Computed values

Within r2SCAN with HSE06's shift, non-crystalline Ge–Sb–Se (10 at.% Ge, 22 at.% Sb and 68 at.% Se) (remark: a learned potential made the glass) is found to have a refractive index at 1550 nm of 2.922.
non-crystalline B-Si-O-N (cation ratio B:Si = 64:36, N/(N+O) = 0.47) was studied in r2SCAN+rVV10 (remark: a learned potential made the glass), where its density equals 2.147 g/cm³, its Young's modulus equals 87.0 GPa, its mean coordination of the cations equals 3.32, its mean bond length equals 1.532 Å and its formation energy equals -1.78 eV/atom.
non-crystalline Zn0.47Sn0.33Zr0.2Ox was studied in r2SCAN with HSE06's shift (remark: a learned potential made the glass), where its refractive index at 633 nm equals 2.063.
non-crystalline Ba0.39Si0.35Al0.26Ox was studied in r²SCAN (remark: a learned potential made the glass), where its static dielectric constant equals 9.78.
non-crystalline Ge–As–Te–Se (46 at.% Ge, 17 at.% As, 24 at.% Te and 13 at.% Se) was studied in r2SCAN+rVV10 (remark: a learned potential made the glass), where its density equals 5.218 g/cm³, its Young's modulus equals 34.8 GPa, its mean coordination equals 3.11, its mean bond length equals 2.562 Å and its formation energy equals 0.0293 eV/atom.
non-crystalline In–Ge–Sb–Te (15 at.% In, 23 at.% Ge, 24 at.% Sb and 38 at.% Te) was studied in r2SCAN with HSE06's shift (remark: a learned potential made the glass; this method failed a lab check: Tauc gap, between like materials), where its theoretical Tauc gap equals 0.240 eV.
amorphous Fe44Co34B22 was studied in r²SCAN (remark: a learned potential made the glass), where its density equals 7.719 g/cm³, its mean coordination equals 12.2, its mean bond length equals 2.434 Å and its formation energy equals -0.000915 eV/atom.
amorphous Si60Ba40 oxide was studied in r2SCAN+rVV10 (remark: a learned potential made the glass), where its density equals 3.919 g/cm³, its Young's modulus equals 55.6 GPa, its mean coordination of the cations equals 5.39, its mean bond length equals 2.277 Å and its formation energy equals -3.16 eV/atom.